First-principles data

1. monoclinic ZrO2 [P21/c], Os on Zr's site, charge -2: r2SCAN Bader charge on a single O atom at 2.9 Å from the defect centre -1.30 e, mean QTAIM charge q(Zr) of 2 atoms 3.3 Å from the centre of the defect 2.64 e, Bader charge on a single O atom at 3.4 Å from the defect centre -1.31 e, Bader charge on a single Zr atom at 3.5 Å from the defect centre 2.65 e, Bader charge on a single Zr atom at 3.6 Å from the defect centre 2.66 e, Bader charge on a single Zr atom at 3.7 Å from the defect centre 2.64 e
2. hydroxylated hexagonal La2O3(0001) (10.0 OH/nm²), O atom (in C3H8AlO2; bonded to H and Al; accepting an H bond from O) of the adsorbed product of the step O-AlMe(OiPr)* + H2O → O-Al(OH)(OiPr)* + CH4 (earlier: AlMe2(OiPr) monomer binds at O-H and loses Me as CH4), coverage 0.83 per nm²: r2SCAN on r2SCAN+rVV10 geometries (remark: one of several forms of this termination; the surface is metastable, as it has a lower form; the product may have lower forms) Bader atomic charge q(O) in the electronic ground state -1.44 e
3. α-aluminum(III) oxide, hafnium on the aluminum site neighboring germanium on the aluminum site, charge -2: r2SCAN mean QTAIM charge q(O) of 3 atoms 2.0 Å from the centre of the defect -1.52 e, mean QTAIM charge q(O) of 3 atoms 2.6 Å from the centre of the defect -1.61 e, mean QTAIM charge q(Al) of 3 atoms 3.2 Å from the centre of the defect 2.52 e, mean QTAIM charge q(O) of 3 atoms 3.2 Å from the centre of the defect -1.62 e, Bader charge on a single Al atom at 3.8 Å from the defect centre 2.42 e, Bader charge on a single O atom at 4.2 Å from the defect centre -1.70 e
4. amorphous SiO2 with 4.1 OH per nm², O atom (in C12H28HfO4; bonded to C and Hf, and to Si of the surface) of reacted Hf(OiPr)4 (split into C9H21HfO3 (on O) and C3H7O (on Si)), coverage 0.34 per nm²: r2SCAN on r2SCAN+rVV10 geometries (remark: one small patch, and a learned potential made the glass; the surface is metastable, as it has a lower form; other products may be lower) Bader atomic charge q(O) in the electronic ground state -1.40 e, QTAIM charge of O in the presence of the core hole, including the hole's charge -0.81 e, Bader electron gain ΔN of the adsorbate in response to core ionization (overestimates the transferred charge) 0.16
5. bare Pt(111) surface, O atom (in CH2O; bonded to C, and to 2 Pt of the surface) of the adsorbed product of the step OMe* → H2C=O* + H* (earlier: OMe is adsorbed alone), coverage 0.94 per nm²: r2SCAN on r2SCAN+rVV10 geometries (remark: the program warned about the relaxation's electronic state; the product may have lower forms) Bader atomic charge q(O) in the electronic ground state -0.94 e, QTAIM charge of O in the presence of the core hole, including the hole's charge -0.69 e, Bader electron gain ΔN of the adsorbate in response to core ionization (overestimates the transferred charge) 0.79
6. tetragonal strontium titanium trioxide [I4/mcm, #140], sodium on the strontium site, charge -1, atom: O with 2 Ti at 1.92 to 1.95 Å, 1 Na at 2.71 Å and 3 Sr at 2.73 to 2.84 Å, 2.7 Å from the defect: r2SCAN ground-state q_Bader(O) -1.29 e, Bader charge difference Δq of O (defective minus pristine crystal) 0.02 e
7. hydroxylated monoclinic HfO2(-111) surface (2.3 terminal OH/nm², 2.3 bridging OH/nm²), surface O atom (bonded to Mo of the adsorbate; accepting an H bond from O; 0.9 Å above the adsorbate-free surface's top heavy atom) beside the adsorbed product of the step O-MoCl4* + H2O → O-MoCl3(OH)* + HCl (earlier: MoCl5 binds at O-H and loses Cl as HCl), coverage 0.76 per nm²: r2SCAN on r2SCAN+rVV10 geometries (remark: the product may have lower forms) Bader atomic charge q(O) in the electronic ground state -0.82 e, QTAIM charge of O in the presence of the core hole, including the hole's charge -0.56 e
8. cubic diindium trioxide, zinc on the indium site neighboring tungsten on the indium site, charge +2, on the In site with 6 O at 2.13 to 2.23 Å: r2SCAN Bader charge on a single O atom at 1.3 Å from the defect centre -1.13 e, Bader charge on a single O atom at 1.6 Å from the defect centre -1.21 e, Bader charge on a single O atom at 2.5 Å from the defect centre -1.19 e, Bader charge on a single O atom at 2.6 Å from the defect centre -1.27 e, Bader charge on a single O atom at 2.7 Å from the defect centre -1.27 e, Bader charge on a single O atom at 2.9 Å from the defect centre -1.27 e
9. bare Si0.5Ge0.5(100), with buckled dimers (p(2×2)), O atom (bonded to H and C) of intact adsorbed HCOOH, coverage 0.82 per nm²: r2SCAN on r2SCAN+rVV10 geometries (remark: one random arrangement of the alloy) Bader atomic charge q(O) in the electronic ground state -1.20 e
10. OH-terminated amorphous InGaZnO4 (6.9 OH nm⁻²), O atom (in C4H13N2OTi; bonded to H and Ti; donating an H bond to O) of the adsorbed product of the step O-Ti(NMe2)3* + H2O → O-Ti(NMe2)2(OH)* + HNMe2 (earlier: Ti(NMe2)4 binds at O-H and loses NMe2 as HNMe2), coverage 0.86 per nm²: r2SCAN on r2SCAN+rVV10 geometries (remark: one small patch, and a learned potential made the glass; the surface is metastable, as it has a lower form; the product may have lower forms) Bader atomic charge q(O) in the electronic ground state -1.22 e, QTAIM charge of O in the presence of the core hole, including the hole's charge -0.79 e, Bader electron gain ΔN of the adsorbate in response to core ionization (overestimates the transferred charge) 0.23
11. ordered Hf0.5Zr0.5O2 [Pc, #7], lanthanum on the hafnium site neighboring carbon on the oxygen site, polar orthorhombic phase, Hf and Zr in alternate (001) planes, charge +1, on the O site with 2 Hf at 2.12 to 2.24 Å and 2 Zr at 2.15 to 2.26 Å: r2SCAN Bader charge on a single O atom at 4.3 Å from the defect centre -1.32 e, Bader charge on a single O atom at 4.4 Å from the defect centre -1.31 e, Bader charge on a single O atom at 4.6 Å from the defect centre -1.30 e, Bader charge on a single Zr atom at 4.9 Å from the defect centre 2.67 e, Bader charge on a single O atom at 5.0 Å from the defect centre -1.36 e
12. monoclinic gallium sesquioxide, gallium vacancy neighboring indium on the gallium site, charge -3, on the Ga site with 4 O at 1.84 to 1.87 Å, the Ga site with 4 O at 1.84 to 1.87 Å, the Ga site with 4 O at 1.84 to 1.87 Å and the Ga site with 6 O at 1.94 to 2.08 Å: r2SCAN mean QTAIM charge q(O) of 2 atoms 1.5 Å from the centre of the defect -1.32 e, Bader charge on a single Ga atom at 1.5 Å from the defect centre 2.00 e, Bader charge on a single Ga atom at 1.9 Å from the defect centre 1.96 e, Bader charge on a single O atom at 2.1 Å from the defect centre -1.32 e, Bader charge on a single O atom at 2.4 Å from the defect centre -1.30 e, Bader charge on a single O atom at 2.7 Å from the defect centre -1.33 e